DFT results

## orthorhombic elemental chlorine (No. 64), at p = 6 GPa
HSE06+D3 results
maximum first-shell bond length around chlorine: 1.968 angstrom
volumetric strain: -32.72 %

## triclinic C9H9ClN2O2 (No. 2)
r2SCAN+D3(BJ) results
maximum first-shell bond length around chlorine: 1.747 angstrom